## amorphous Ta₂₃Hf₅Si₁.₅O₇₀.₅
r2SCAN+rVV10 results
remark: a learned potential made the glass
optical relative permittivity ε_opt: 4.30
total static dielectric constant: 19.1